Computed values

[DFT (r2SCAN)] Ni2Rh7 [P-31m, no. 162]: calculated bandgap = 0.00 eV
[r²SCAN+rVV10] dicalcium lead tetraoxide(101) [Pbam, no. 55]: surface energy = 1.23 J m-2
[PBEsol+DMFT at 600 K with a fixed double counting, paramagnetic] Ni4As3SeS4 [R3]: band gap of the paramagnetic state from DMFT = 0.0 eV, ratio of the DMFT effective mass to the band mass = 1.40, γ_DMFT per f.u. = 24.5 mJ/(mol K²), largest equal-time local moment along one axis in DMFT = 1.08 μ_B, DMFT long-time local moment along one axis in the paramagnetic state, maximum over sites = 0.20 μ_B
[DFT (r2SCAN)] Bi3IrO7 [Cmcm]: shear modulus = 66 GPa, elastic modulus = 173 GPa
[the RPA on formation and cohesion (on r²SCAN's orbitals)] Cu3Au-type MnNi3 (remark: from α-Mn): compound formation energy from RPA total energies = -0.172 eV/atom
[DFT (r2SCAN)] Cu9Fe9S16 [P-42m]: shear modulus = 28 GPa, elastic modulus = 76 GPa
[DFT (r2SCAN)] Y3Ni [Pnma, no. 62]: shear modulus = 20 GPa, elastic modulus = 52 GPa
[r²SCAN+rVV10] chalcopyrite-type zinc silicon diphosphide: heat of formation = -0.40 eV/atom; vs experiment: formation enthalpy -123.9 kJ/mol
[DFT (r2SCAN)] VNiGe [Pnma, no. 62]: compression modulus = 156 GPa
[AFQMC on cohesion (with the RPA's size correction)] CaMg2Sb2 [P-3m1, no. 164]: AFQMC cohesive energy = 3.03 eV/atom, correlation fraction of the cohesive energy (E_coh^corr/E_coh) = 43 %
[r²SCAN+rVV10] AsSe2 [C2, no. 5]: total magnetic moment per atom = 0.00 μB per atom
[DFT (r2SCAN)] LHO [Cmc21, no. 36]: average volume per atom = 14.6 Å³/atom